Simulation summary

Calculations on a Ga atom (bonded to 4 O; 3.40 Å from the defect) at interstitial H (charge +1; as a hydroxyl; nearest metals In at 2.4 Å, In at 2.6 Å, Ga at 2.9 Å, Ga at 3.0 Å and Zn at 3.2 Å) in amorphous InGaZnO₄ with a low mass density of 5.24 g cm⁻³ with LAK on r2SCAN geometries (remark: such values missed their lab check; a learned potential made the glass) yield a nuclear quadrupole coupling constant C_Q of ⁷¹Ga of 24.0 MHz.